Computed values

| formula | space group | system | method | remark | surface energy [J/m2] | observed |
|---|---|---|---|---|---|---|
| α-NaVO3 | C2/c | (001) surface, 11.2 Å film | CHGNet 0.3.0 (machine-learned potential) | - | 0.35 | - |
| PtNiAl3 | P3m1 | (11-20)-oriented surface, 8.2 Å thick film | WC | doubtful: it includes the strain energy of another functional's geometry | 1.81 | - |
| TaW | Cmmm | (010) surface, 9.2 Å film | PBE | - | 2.70 | - |
| magnesium metasilicate perovskite | - | (0 0 1)-oriented surface, 7.1 Å thick film | SevenNet-0+D3(BJ) (machine-learned potential) | - | 1.79 | - |
| Mg2SSe | P3m1 | (11-20)-oriented surface, 12.5 Å thick film | r²SCAN+D3(BJ) | doubtful: it includes the strain energy of another functional's geometry | 0.66 | - |
| MgAg2 | Cmcm | (0 0 1)-oriented surface, 7.1 Å thick film | EAM (force field) | - | 0.72 | - |
| chalcopyrite zinc tin arsenide | - | (1 1 0)-oriented surface, 6.2 Å thick film | WC | doubtful: it includes the strain energy of another functional's geometry | 0.67 | - |
| HfZr5Au2Ag | Fmm2 | (1 0 0)-oriented surface, 4.6 Å thick film | LDA | doubtful: it includes the strain energy of another functional's geometry | 2.05 | - |
| Pt2Al3 | P-3m1 | (10-10)-oriented surface, 7.3 Å thick film | PET-OMAD-S (machine-learned potential) | - | 2.04 | - |
| Ta2VN3 | P-62m | (10-11)-oriented surface, 4.8 Å thick film | PBE | doubtful: it includes the strain energy of another functional's geometry | 2.28 | - |
| zinc-blende GaAs | F-43m | (110) surface, 10.2 Å film | PBE | - | 0.57 | surface energy 0.86 J/m² (zinc-blende, (110) face) |
| Ga2NP | R3m | (11-20)-oriented surface, 7.1 Å thick film | PBEsol | doubtful: it includes the strain energy of another functional's geometry | 0.61 | - |